Q: What does r²SCAN+U give for Gd3CuO6 (Cmc21)?
A: The density is 7.60 g/cm³ and the energy above competing phases is 88 meV/atom.

Q: What does PBEsol give for ScZr2Bi (Cmcm, no. 63)?
A: The bulk modulus is 83 GPa.

Task: estimate the r²SCAN result for AgCd2GaS4 (I-42m).
Answer: bulk modulus 64 GPa

Task: estimate the r²SCAN+rVV10 result for Hf3InN (Cmcm, no. 63).
Answer: density 12.60 g/cm³, energy above competing phases -34 meV/atom, cohesive energy 6.51 eV/atom and states at Fermi level 0.41 per eV per atom

Task: estimate the r²SCAN result for MgCu5 (R32, no. 155).
Answer: magnetic moment 0.00 μB per atom

Q: What does r²SCAN+rVV10 give for RbHoP2O7 (P21/c)?
A: The density is 4.10 g/cm³ and the energy above competing phases is 21 meV/atom.

Task: estimate the the study of a defect (r²SCAN, against HSE06's band edges) result for As on Si's site in 2H-SiC (P63mc).
Answer: defect's formation energy in mid-gap, under the growth that favours it 1.83 eV

Task: estimate the r²SCAN result for a (11-22)-oriented surface of Sc5MgGa3 (P63/mcm, no. 193).
Answer: surface energy 1.37 J/m²

Q: What does HSE06 give for Al15VW8O48 (P312, no. 149)?
A: The computed band gap is 2.50 eV.

Q: What does r²SCAN give for Ca4Ta2O9 (P-3c1, no. 165)?
A: The formation energy is -3.33 eV per atom.

Q: What does r²SCAN+rVV10 give for Cd2In2Se5 (R3m, no. 160)?
A: The volume is 27.7 Å³ per atom.

Task: estimate the r²SCAN result for MgNb2O6 (P21/c).
Answer: shear modulus 75 GPa and Young's modulus 193 GPa

Task: estimate the r²SCAN result for ScTa2C3 (Immm, no. 71).
Answer: density 10.77 g/cm³, energy above competing phases -10 meV/atom, cohesive energy 7.96 eV/atom and states at Fermi level 0.23 per eV per atom

Q: What does r²SCAN give for Nb2Si (I4/mcm, no. 140)?
A: The magnetic moment is 0.00 μB per atom.

Q: What does r²SCAN+U give for Li4Mn3Ti5O16 (P21)?
A: The magnetic moment is 0.00 μB per atom.

Q: What does r²SCAN give for La2Ni2Ge (Immm)?
A: The magnetic moment is 0.00 μB per atom.

Task: estimate the r²SCAN+rVV10 result for Mg2P2Se6 (C2/m).
Answer: computed band gap 2.32 eV

Q: What does r²SCAN give for CdI2-type TiTe2?
A: The shear modulus is 15 GPa and the Young's modulus is 36 GPa.

Q: What does HSE06 give for AlBO3 (Cc, no. 9)?
A: The computed band gap is 6.72 eV.

Task: estimate the r²SCAN+rVV10 result for KBaNbS4 (Pnma).
Answer: formation energy -1.68 eV per atom

Task: estimate the GW (G₀W₀@r²SCAN) result for Mg2WO5 (Cmcm, no. 63) (start: r²SCAN).
Answer: computed band gap 4.73 eV

Task: estimate the r²SCAN result for a (201)-oriented surface of Cu5Au4Al (P-1, no. 2).
Answer: work function 4.93 eV

Q: What does r²SCAN give for Ba4Cu2O7 (Cmmm)?
A: The volume is 19.2 Å³ per atom.

Task: estimate the r²SCAN result for the (101) surface of Sc2Ti2N3 (C2/m).
Answer: surface energy 1.81 J/m²